Computed values

With LDA, we obtain for CdCl2 (cadmium dichloride) (R-3m) an electron band mass of 0.34 m_e.

Calculations on CaOBr (C2/m) with PBEsol (remark: doubtful) yield an electron band mass of 1.35 m_e.

Calculations on Nb2CoIrPb2 (P-4m2) with PBEsol yield an electron band mass of 0.31 m_e.

With PBEsol, we obtain for Ba2AuO2Br (R-3m) an electron band mass of 0.62 m_e.